{"compound": "Ni₂CoB₂", "space_group": "C2/m", "method": "r²SCAN", "incompressibility [GPa]": 276}
{"compound": "Ga₂Si₄O₁₁", "space_group": "P-1", "method": "r²SCAN+rVV10", "incompressibility [GPa]": 68}
{"compound": "ScGdN₂", "space_group": "R-3m", "method": "PBE", "incompressibility [GPa]": 167}
{"compound": "InS", "space_group": "R-3m", "method": "r²SCAN+rVV10", "incompressibility [GPa]": 55}
{"compound": "CuZr₂", "space_group": "I4/mcm", "system": "treated as non-magnetic", "method": "r²SCAN", "incompressibility [GPa]": 114}
{"compound": "HoCuF4", "space_group": "Cmmm", "method": "r²SCAN+rVV10", "incompressibility [GPa]": 110}
{"compound": "PdRb₄C₁₆Cl₆", "space_group": "Pm", "method": "r²SCAN+rVV10", "incompressibility [GPa]": 59}
{"compound": "RbBSe₃", "space_group": "P2₁/c", "method": "r²SCAN+rVV10", "incompressibility [GPa]": 19}
{"compound": "Ca2PdCuAs2", "space_group": "P-6m2", "method": "r²SCAN", "incompressibility [GPa]": 74}
{"compound": "LiTaO2", "space_group": "R3m", "method": "r²SCAN", "incompressibility [GPa]": 171}
{"compound": "Ir₅Lu₇Te₈", "space_group": "Amm2", "method": "r²SCAN", "incompressibility [GPa]": 73}
{"compound": "Co₃MgB₂", "space_group": "P6/mmm", "method": "r²SCAN", "incompressibility [GPa]": 217}
{"compound": "Tl₂Nb₄C₃", "space_group": "P-3m1", "method": "r²SCAN", "incompressibility [GPa]": 158}
{"compound": "Fe₂YCa₂N₅", "space_group": "Immm", "method": "r²SCAN", "incompressibility [GPa]": 140}
{"compound": "Au₂WTa₂", "space_group": "I4/mmm", "system": "treated as non-magnetic", "method": "r²SCAN", "incompressibility [GPa]": 231}
{"compound": "BaP₂N₄", "space_group": "P6₃22", "method": "r²SCAN", "incompressibility [GPa]": 158}
{"compound": "rhombohedral KNbO3", "space_group": "R3m", "method": "r²SCAN", "incompressibility [GPa]": 125, "experiment": "KNbO3 (orthorhombic, Amm2): bulk modulus = 143 GPa (300 K, isothermal, Murnaghan fit to 12 GPa, high-pressure X-ray diffraction)"}
{"compound": "ordered Na₀.₂₅Li₀.₇₅F", "space_group": "R-3m", "method": "r²SCAN", "incompressibility [GPa]": 70}
{"compound": "PtPdMg₂Te₂", "space_group": "P-4m2", "method": "r²SCAN", "incompressibility [GPa]": 89}
{"compound": "UO3", "space_group": "Cmcm", "method": "r²SCAN+rVV10", "incompressibility [GPa]": 63}
{"compound": "SnLi₂SeS₂", "space_group": "Cmc2₁", "method": "r²SCAN", "incompressibility [GPa]": 31}
{"compound": "KNi2AlO6", "space_group": "Cm", "method": "r²SCAN+rVV10", "incompressibility [GPa]": 77}
{"compound": "Rh₄EuBH₂", "space_group": "Cmmm", "method": "r²SCAN", "incompressibility [GPa]": 151}
{"compound": "SnGaCa", "space_group": "P6₃/mmc", "method": "r²SCAN", "incompressibility [GPa]": 47}